First-principles data

## rock-salt lead monotelluride in No. 225
the study of doping limits (r2SCAN, against HSE06's band edges) results
p-type doping limit above the VBM: -0.18 eV
n-type Fermi-level limit below EC: 0.077 eV